compound; system; functional; remark; result
a-HfO₂ with a surface OH coverage of 6.7 per nm²; "reaction [C2H3O2]* + HfCp2Me2 → Me* + [C2H3O2]Hf(C5H5)2Me* (HfCp2Me2 = bis(cyclopentadienyl)dimethylhafnium) at a full inhibitor layer of acetic acid (bound by AcOH + OH* → C2H3O2* + H2O; 6.7 per nm²), less one molecule per cell,, 1.19 nm² periodic slab model"; rev-vdW-DF2//r2SCAN+rVV10; "not checked against measurements; an unconfirmed saddle; one patch of a glass that a learned potential made"; "transition-state energy relative to the separated reactants 0.95 eV; surface reaction barrier starting from the adsorbed state 1.58 eV"
rebonded SB step model of otherwise clean Si(001)-(2 × 1); reaction H* + H* → H2(g) (recombinative desorption) at the two atoms of the upper terrace's last dimer (Si-H and Si-H), 4.73 nm² simulation cell; rev-vdW-DF2//r2SCAN+rVV10; "not checked against measurements; other bonds change too; the steps were kept buckled, though a level form with spins is lower in some methods"; "ΔE_rxn (separated products) 1.73 eV; energy required to desorb the gaseous product 0.06 eV"
a-SiO₂ with a surface OH coverage of 4.1 per nm²; "reaction [C7H17NO2Si]H* + Ru(EtCp)2 → [C7H17NO2Si]Ru(EtCp)* + EtCpH (Ru(EtCp)2 = bis(ethylcyclopentadienyl)ruthenium) at a full inhibitor layer of (3-aminopropyl)triethoxysilane (bound by APTES + H* → SiC7H18NO2* + C2H6O; 1.4 per nm²), 1.45 nm² periodic slab model"; ωB97M-V//r2SCAN+rVV10; "not checked against measurements; an unconfirmed saddle; one patch of a glass that a learned potential made; the slab has a lower form"; "transition-state energy relative to the separated reactants 2.16 eV; surface reaction barrier starting from the adsorbed state 3.14 eV"
a-InGaZnO₄; "O atom (neighbours Ga at 1.85 Å (which has 4 O), In at 2.19 Å (6 O), In at 2.23 Å (6 O), In at 2.63 Å (6 O); 3.93 Å from the defect) at an O vacancy (charge +2; the missing O was bonded to 2 Ga and 1 Zn; nearest metals Ga at 2.3 Å, Zn at 2.4 Å, Ga at 2.4 Å, Ga at 3.1 Å and In at 3.5 Å)"; DFT (r2SCAN); "not checked against measurements; a learned potential made the glass; without the cell's charged background, about 0.2 eV higher per unit of positive charge; with the core hole its sign may differ"; "initial-state oxygen 1s core-electron binding energy minus its mean value in the film without defects 0.00 eV; initial-state O 1s core-level binding energy shift relative to the same atom in the defect-free structure 0.47 eV"
reaction Ru(hfac)* + O* → Ru* + CF3C(O)2CHC(CF3)O* on Ru(0001); hfac: hexafluoroacetylacetonate; r2SCAN+rVV10//rev-vdW-DF2; "the same calculation in rev-vdW-DF2 missed its lab check; the saddle is only one stage's, and another may be higher; a lower path, on which other bonds change too, may exist; the barrier may be far too high, as the path may not begin at the reactant's lowest pose; DFT didn't follow the whole path"; barrier height from the separately adsorbed reactants 2.73 eV
P at the Mo Σ3 (111) symmetric tilt GB with [1-10] tilt axis (bcc); most open Mo substitutional site, solute coverage 1/0.69 nm⁻²; DFT (r2SCAN); this method missed its lab check; dopant or impurity segregation energy, bulk Mo substitutional site as zero (negative if trapped) -0.36 eV